Computed values

Within r²SCAN, Ba2CaMgZn2Se6 (C2/m) (remark: doubtful: the cell and its end members may not have kept one structure) is found to have an energy of mixing from BaCaZnSe3 and BaMgZnSe3 in the Cmcm structure of -0.318 meV/atom.